First-principles data

At the PET-OMAD-S (machine-learned potential) level, MgTi2C (R3m) shows an enthalpy of formation of -0.53 eV/atom. According to DFT (PBEsol), W2Cr intermetallic (I4/mmm) has an enthalpy of formation of 0.07 eV/atom. According to DFT (PBEsol), KAg3ZrSeS3 (R3m) has an enthalpy of formation of -0.78 eV/atom. According to DFT-LDA, lead cadmium iodide (PbCdI4) (C2/m) (remark: doubtful: it includes the strain energy of another functional's geometry) has an enthalpy of formation of -0.89 eV/atom.